Simulation summary

ligand loss from Ta(N(CH3)2)5* to give Ta(N(CH3)2)4* and N(CH3)2* on aluminum-terminated Al3Ta(110) / rev-vdW-DF2 (remark: this method puts whole depositions too far uphill) / reaction energy at infinite separation of the adsorbed species -1.91 eV
amorphous SiO2 with one OH group to six Si (modelled as Si36O75H6), reaction Si-O + H2 → Si-H + H-O of one molecule with one Si-O bond, at one 1.64 Å bond picked for a low transition state, with the attacked Si bonded to 4 O, and the leaving O to 2 Si at an angle of 120° to the bond / r2SCAN+rVV10 (remark: this method missed its lab check on reaction energies; the glass is a bond-switching model) / energy of the product minus that of the free molecule plus the empty glass 0.75 eV
reaction Ir(C2H4)2(Cp)* → Ir(C2H4)(Cp)* + C2H4* on Ir(211) / RPBE//rev-vdW-DF2 (remark: this method puts whole depositions too far uphill) / reaction energy at infinite separation of the adsorbed species -2.12 eV
fragmentation of surface-bound MoO(NH3) into surface-bound MoO and NH3 on the (001) face of beta-Mo2N terminated by molybdenum and nitrogen / r2SCAN+rVV10//rev-vdW-DF2 (remark: this method puts whole depositions too far uphill; the program warned about an electronic state) / reaction energy at infinite separation of the adsorbed species 0.23 eV
the reaction NH* → H* + N* on Ru(10-15) / RPBE//rev-vdW-DF2 (remark: not checked against measurements) / reaction energy at infinite separation of the adsorbed species -0.24 eV
surface reaction Al(CH3)3(ads) + TiCl4(ads) → Al(CH3)3Cl(ads) + TiCl3(ads) on Al-terminated Al3Ti(110) / RPBE//rev-vdW-DF2 (remark: this method puts whole depositions too far uphill) / reaction energy at infinite separation of the adsorbed species 0.28 eV
elementary step SiH2F2* → SiHF2* + H* on the Si-terminated (011) surface of PtSi (axes b < a < c) / optB88-vdW//rev-vdW-DF2 (remark: not checked against measurements) / reaction energy at infinite separation of the adsorbed species -1.17 eV
amorphous HfO2 with 6.7 OH per nm², reaction AcOH → OAc* + H* (by O-H scission; AcOH = acetic acid), 1.19 nm² cell / r2SCAN+rVV10 (remark: not checked against measurements; one patch of a glass that a learned potential made; other bonds change too) / energy change of reaction from isolated reactants to adsorbed products -1.57 eV
the reaction cyclo[C(CCH2)CCHCHCH]* → cyclo[C(C)CCHCHCH]* + CH2* on Ni/Si-terminated NiSi(111) / RPBE//rev-vdW-DF2 (remark: not checked against measurements; the surface itself rearranges) / reaction energy at infinite separation of the adsorbed species 0.12 eV
reaction HMe-amd* → Me-amd* + H* on Rh(111), HMe-amd: N,N'-dimethylacetamidine, Me-amd: N,N'-dimethylacetamidinate / optB88-vdW//rev-vdW-DF2 (remark: not checked against measurements) / reaction energy at infinite separation of the adsorbed species -0.07 eV
the reaction cyclo[C(CH2CH3)CH2CH2CHCH]* → EtCpH* + H* on Si-terminated IrSi(011) (axes b < a < c), EtCpH: 1-ethylcyclopentadiene / r2SCAN+rVV10//rev-vdW-DF2 (remark: not checked against measurements) / reaction energy at infinite separation of the adsorbed species -0.09 eV
the reaction Ni(tmeda)Cl* → Ni(tmeda)* + Cl* on Ni-terminated δ-Ni2Si(100) (axes b < a < c), tmeda: tetramethylethylenediamine / optB88-vdW//rev-vdW-DF2 (remark: this method puts whole depositions too far uphill) / reaction energy at infinite separation of the adsorbed species -0.50 eV
SiClF* → SiCl* + F* on Si/Ti-terminated Ti5Si3(0001) / RPBE//rev-vdW-DF2 (remark: not checked against measurements; the program warned about an electronic state; its magnetic state may differ from rev-vdW-DF2's) / reaction energy at infinite separation of the adsorbed species -0.47 eV
surface reaction OOH_ads → O2_ads + H_ads on single-crystal W(110) / rev-vdW-DF2 (remark: not checked against measurements) / reaction energy at infinite separation of the adsorbed species 0.21 eV
elementary step RuCl(CO)3* → Ru(CO)3* + Cl* on the Ru/Si-terminated (110) surface of RuSi in the CsCl structure type / optB88-vdW//rev-vdW-DF2 (remark: this method puts whole depositions too far uphill) / reaction energy at infinite separation of the adsorbed species 0.10 eV
reaction Mo((CH3)3CN)* → Mo* + (CH3)3CN* on Mo(110) precovered with 10.7 O per nm², surface cell area 1.12 nm² / r2SCAN+rVV10//rev-vdW-DF2 (remark: this method puts whole depositions too far uphill; the layer rearranges into a higher form than its reference, and a lower one may exist; the layer has a lower arrangement that the search missed) / reaction energy at infinite separation of the adsorbed species -0.45 eV
otherwise H-covered Si(110), reaction Ge2H6(g) → Ge2H5* + H* (dissociative adsorption) at two bonded surface atoms (bare Si and bare Si), 1.25 nm² cell / HSE06-D3(BJ)//r2SCAN+rVV10 with a CCSD(T) cluster correction (remark: not checked against measurements; other bonds change too; the product isn't quite the equation's) / product energy referenced to the separated reactants -1.40 eV
amorphous Si3N4 film surface with NH2 and NH site densities of 4.3 and 4.3 nm⁻², respectively, reaction N-H* + HfCl4 → N-HfCl3* + HCl at a full inhibitor layer of methanesulfonic acid (bound by MeSO3H + NH2* → CH3SO3* + NH3; 3.4 per nm²), less one molecule per cell,, 1.16 nm² supercell / rev-vdW-DF2//r2SCAN+rVV10 (remark: not checked against measurements; its edge-sharing tetrahedra may be unusually reactive; one patch of a glass that a learned potential made; the slab has a lower form) / energy change of reaction from isolated reactants to adsorbed products -0.27 eV / ΔE_rxn (separated reactants → separated products) 0.13 eV
amorphous SiO2 with 4.1×10¹⁴ OH/cm², reaction O-H* + HfCl4 → O-HfCl3* + HCl at a full inhibitor layer of butyl(dimethylamino)dimethylsilane (bound by SiMe2(nBu)(NMe2) + H* → SiC6H15* + C2H7N; 2.1 per nm²), 1.45 nm² supercell / ωB97M-V//r2SCAN+rVV10 (remark: not checked against measurements; one patch of a glass that a learned potential made; the separated products may be too high; the slab has a lower form) / ΔE_rxn (separated reactants → separated products) -0.07 eV
otherwise hydrogen-terminated silicon (001)-(2×1) with one antimony atom just below the adsorption site, reaction Cl* + H* → HCl(g) (recombinative desorption) at neighbouring atoms of two dimers in one row (Si-Cl and Si-H), 2.36 nm² surface cell / HSE06-D3(BJ)//r2SCAN+rVV10 (remark: not checked against measurements; its electronic state is in doubt) / reaction energy to the separated products 1.94 eV / E_des of the gaseous product 0.12 eV
the reaction SiHCl2* → SiCl2* + H* on Si-terminated NiSi2(111) / r2SCAN+rVV10//rev-vdW-DF2 (remark: not checked against measurements) / reaction energy at infinite separation of the adsorbed species 0.21 eV
the reaction CHNH* → HCN* + H* on Al/Ir-terminated IrAl(110) / rev-vdW-DF2 (remark: not checked against measurements) / reaction energy at infinite separation of the adsorbed species 0.28 eV
amorphous Al2O3 with 7.2 OH per nm², reaction O-H* + MoOCl4 → O-MoOCl3* + HCl, 1.11 nm² cell / rev-vdW-DF2//r2SCAN+rVV10 (remark: not checked against measurements; one patch of a glass that a learned potential made; other bonds change too; the slab has a lower form) / energy change of reaction from isolated reactants to adsorbed products -1.41 eV / ΔE_rxn (separated reactants → separated products) -0.96 eV / product desorption energy 0.45 eV
the reaction TiH(CH3)Cl2* + H* → Ti(CH3)Cl2* + H2* on Al-terminated γ-TiAl(110) / rev-vdW-DF2 (remark: this method puts whole depositions too far uphill) / reaction energy at infinite separation of the adsorbed species 1.09 eV